First-principles data

Calculations on inward diffusion of N at the Ru(10-11) surface (1.5 N atoms/nm², from its most stable site up to 2.15 Å deep to that 2.15 to 4.3 Å deep) with BEEF-vdW + harmonic transition-state theory on rescaled rev-vdW-DF2 geometries and vibrations (remark: the same calculation in rev-vdW-DF2 missed its lab check) yield a log₁₀[k(200 °C)/s⁻¹] of -5.5, a log₁₀[k(300 °C)/s⁻¹] of -2.2 and a log₁₀[k(400 °C)/s⁻¹] of 0.0.
With transition-state theory on r²SCAN+rVV10, we obtain for the reaction Ge-Se + NH3 → Ge-NH2 + H-Se of one molecule with one Ge-Se bond in GeSe₂ (amorphous) (at one 2.4 Å bond picked for a low product, with the attacked Ge bonded to 4 Se, and the leaving Se to 1 Se and 1 Ge at an angle of 108° to the bond) (remark: not checked against measurements; a learned potential made the glass; may be several orders of magnitude too high; the highest of 2 saddles; a higher saddle may lie on the way; no tunnelling or back reaction) a base-10 logarithm of the unimolecular rate constant in s⁻¹ for reaction of the pre-reactive complex at 25 °C of 8.6 and a log10 of the number of reactions per bond per second at 25 °C when equilibrated with the gas at 1 bar of -5.5.